{"formula": "Fe6Li17N12", "sg": "I222", "xc": "r2SCAN meta-GGA", "remark": "the magnetic order is undecided", "largest local moment [Bohr magnetons]": 2.97, "magnetisation μ_0M [T]": 0.00, "absolute DOS spin polarization at E_F [%]": 21}